Simulation summary

At the r2SCAN+rVV10 level, the vanadium tungsten molybdenum oxide V2WMo2O12 in P2_1/c, no. 14 shows a compression modulus of 21 GPa.